DFT results

Within DFT (PBEsol), NaPb2 (P-3m1) is found to have a total magnetic moment per atom of 0.00 μB/atom.

AuGa2Ir8Si7Ta9 (I-4m2) was studied in r2SCAN meta-GGA, where its total magnetic moment per atom equals 0.00 μB/atom.

Within r2SCAN meta-GGA, CoErGe (P-62m) (remark: 4f moments left out; the magnetic order is undecided) is found to have a total magnetic moment per atom of 0.00 μB/atom.

Within HSE06 hybrid DFT, BaCu2O4 (Fmmm) is found to have a total magnetic moment per atom of 0.00 μB/atom.

Within r2SCAN meta-GGA, BiO4TeY4 (P4/mmm) is found to have a total magnetic moment per atom of 0.00 μB/atom.

Within r2SCAN+rVV10, MoTe3O9 (R-3) is found to have a total magnetic moment per atom of 0.00 μB/atom.

Within rev-vdW-DF2, Ag2Te (P-3m1) is found to have a total magnetic moment per atom of 0.00 μB/atom.

Within r2SCAN+rVV10, F4N2O2Zn (P21/c) is found to have a total magnetic moment per atom of 0.00 μB/atom.

Within r2SCAN meta-GGA, BRe3 (Cmcm) is found to have a total magnetic moment per atom of 0.00 μB/atom.

baddeleyite O2Ti was studied in r2SCANh, where its total magnetic moment per atom equals 0.00 μB/atom.

Within r2SCAN+rVV10, ScSnS2 (R-3m) is found to have a total magnetic moment per atom of 0.00 μB/atom.

Within r2SCAN meta-GGA, Al6Ca2Cu3Zn8 (Cmcm) is found to have a total magnetic moment per atom of 0.00 μB/atom.

DyMg2Rh3 (P4/mmm) was studied in r2SCAN meta-GGA (remark: 4f moments left out), where its total magnetic moment per atom equals 0.00 μB/atom.

ordered Pt3Ga0.5Al0.5 (Fm-3m) was studied in r2SCAN meta-GGA, where its total magnetic moment per atom equals 0.00 μB/atom.

Within r2SCANh, CaCdO6Ti2 (P21/m) is found to have a total magnetic moment per atom of 0.00 μB/atom.

Within r2SCAN meta-GGA, Al5Ge3 (Pmma) is found to have a total magnetic moment per atom of 0.00 μB/atom.

Within r2SCAN meta-GGA, Cu3S8Zn (R-3) is found to have a total magnetic moment per atom of 0.00 μB/atom.

Ba2O6PaSc (C2/m) was studied in DFT-LDA, where its total magnetic moment per atom equals 0.00 μB/atom.

1T-CS2Ta2 (P-3m1) was studied in vdW-DF-cx, where its total magnetic moment per atom equals 0.00 μB/atom.

B6HfTi2 (R-3m) was studied in r2SCAN+rVV10, where its total magnetic moment per atom equals 0.00 μB/atom.

Ag3PS4 (I-42m) was studied in r2SCAN+rVV10, where its total magnetic moment per atom equals 0.00 μB/atom.

Within DFT (PBEsol), Li2LaScCd2Sb2As2 (P-3m1) is found to have a total magnetic moment per atom of 0.00 μB/atom.

Ag2CuAsS4 (Pc) was studied in HSE06 hybrid DFT, where its total magnetic moment per atom equals 0.00 μB/atom.

NiO5V2 (Cmcm) was studied in r2SCAN+U, where its total magnetic moment per atom equals 0.00 μB/atom.